Computed values

When HgSnN2 (R3m) is calculated with PET-MAD-S 1.6 (machine-learned potential) (remark: without LO-TO splitting), the highest Γ-point phonon frequency is 630 1/cm.